Within PBE, erniggliite (Tl2As2SnS6) (+1.2% (0001) biaxial strain) is found to have an electron effective mass of 0.53 m_e.
Within PBEsol+U, Pb2HfTiO6 (Pmm2) is found to have an electron effective mass of 0.30 m_e.
A 2D sheet of ZrSe2 was studied in LDA (VWN), where its electron effective mass equals 0.32 m_e.
Within r²SCAN+SOC, LaOH (Fddd) (at a pressure of 3 GPa) is found to have an electron effective mass of 0.55 m_e.
Within PBEsol, Al4PAs2Sb (Amm2) (constrained to the Ga4PAs2Sb lattice) is found to have an electron effective mass of 0.22 m_e.
KLaTi2O6 (P4/mmm) was studied in PBEsol (remark: doubtful), where its electron effective mass equals 0.60 m_e.
MnPS3 (C2/m) (+0.75% [010] uniaxial strain) was studied in LDA, where its electron effective mass equals 1.40 m_e.
PbAl2ZrO6 (I-42m) was studied in rSCAN, where its electron effective mass equals 0.97 m_e.
Within PBEsol, Sn3GeSi2N8 (Pm) (+3% biaxial strain in the (001) plane) is found to have an electron effective mass of 0.23 m_e.
ordered In0.75Ga0.25Se (P3m1) was studied in r²SCAN+D4, where its electron effective mass equals 0.11 m_e.
Within PBEsol, InI (Cmcm) (-0.8% [010] uniaxial strain) is found to have an electron effective mass of 0.18 m_e.
A sheet of InGaS2 (+1% biaxial strain in its plane) was studied in PBEsol, where its electron effective mass equals 0.21 m_e.
BeSc3PS4 (P-43m) was studied in PBE, where its electron effective mass equals 1.27 m_e.
Os2Si3 (Pbcn) (+3% biaxial strain in the (001) plane) was studied in r2SCAN, where its electron effective mass equals 0.46 m_e.
Within PBEsol, CaMg3H8 (Immm) (at 1.5 GPa) is found to have an electron effective mass of 0.58 m_e.
Within MS2, Sr2HfPbO6 (C2/m) is found to have an electron effective mass of 0.39 m_e.
Al4P3As (Amm2) (+1% biaxial strain in the (001) plane) was studied in GLLB-SC (remark: doubtful), where its electron effective mass equals 0.32 m_e.
Within PBE, cubic perovskite NaTaO3 (at a pressure of 4 GPa) (remark: doubtful) is found to have an electron effective mass of 0.41 m_e.
Within PW91, Ca2AlNbO6 (P4/mmm) (remark: doubtful) is found to have an electron effective mass of 0.38 m_e.
Al3B5N8 (Cm) (-2% uniaxial strain along [100]) was studied in optB88-vdW, where its electron effective mass equals 0.42 m_e.
Within LDA, GeBiSbTe4 (R-3m) is found to have an electron effective mass of 0.10 m_e.
Within GLLB-SC, SnGeSeTe (Pmn21) (+1.5% strain along the [100] axis, no transverse cell relaxation) (remark: doubtful) is found to have an electron effective mass of 0.25 m_e.
PdAs2 (C2/c) was studied in rVV10, where its electron effective mass equals 0.19 m_e.
Within PBE, BaPbF4 (R-3m) is found to have an electron effective mass of 0.62 m_e.
Within TPSS, thortveitite-type In2Ge2O7 (C2/m) (+1% [010] uniaxial strain) is found to have an electron effective mass of 0.24 m_e.
A 2D sheet of PtS2 was studied in GFN1-xTB (tight binding), where its electron effective mass equals 0.73 m_e.
Within r2SCAN, Mg3SnGe2Si2N8 (P1) is found to have an electron effective mass of 1.31 m_e.
Ba4GaTaO8 (C2/m) (+3.6% strain along the [100] axis, no transverse cell relaxation) was studied in PBEsol, where its electron effective mass equals 0.40 m_e.
Within PBEsol, Mg3Zn2S5 (Immm) (remark: doubtful) is found to have an electron effective mass of 0.34 m_e.
Within PBEsol, TiSn3S7Se (P3m1) (remark: doubtful: the gap is so narrow that the bands may be inverted) is found to have an electron effective mass of 0.41 m_e.
ordered Al0.75Ga0.25As (P-43m) was studied in r2SCAN, where its electron effective mass equals 0.15 m_e.
GeBi3SbTe7 (P3m1) (-1.2% (0001) biaxial strain) was studied in r²SCAN+rVV10, where its electron effective mass equals 0.20 m_e.